Computed values

Q: What does MS-B86bl give for orthorhombic Al3ZnTi2 (space group Cmmm, no. 65)?
A: The DOS near E_F (about ±0.2 eV) is 0.473 states/eV per atom.